Computed values

Compound; Space group; System; Functional; Electron work function [eV]
Sr4Nb5O15; No. 12; (100) facet; r2SCAN+rVV10; 2.93